intermetallic Ti₂Ta₃Mo₄ in P3̄m1
functional: r²SCAN
crystallographic density Dx: 11.46 g/cm^3
energy relative to the most stable decomposition products: 45 meV atom⁻¹
cohesive energy (E_coh): 6.29 eV per atom
density of states at the Fermi level: 1.04 per eV per atom

intermetallic PtAg in P6̄m2
functional: Ziman's formula (on r²SCAN's electron-phonon coupling, with PBEsol's spin-orbit correction)
r2SCAN phonon-limited temperature coefficient of resistivity α at 300 K with any correction for spin-orbit coupling: 0.349 % per K